Formula, Symmetry, Method, Remark, net magnetization [μB per atom]
Ti4H3, I41/amd, r2SCAN, -, 0.00
RbPdF3, Pm-3m, HSE06, -, 0.00
Sn, Pmma, r2SCAN, -, 0.00
NiMnCl4, P21212, r²SCAN+U+rVV10, -, 0.00
Cs2MnBr4, Pnma, r²SCAN+U+rVV10, -, 0.00
ZrTiCo4, R-3m, r2SCAN, -, 0.67
Sc3Hf, P63/mmc, PBE, -, 0.00
CaSm3H6, R-3m, PBE, 4f moments left out, 0.00
LiMnSe2, P3m1, r²SCAN+rVV10, -, 1.00
ThGeN3, P21/c, r2SCAN, -, 0.00
Cs2CrI4, P21/m, r²SCAN+rVV10, the magnetic order is undecided, 0.57
NaMgBO3, C2/c, r2SCAN, -, 0.00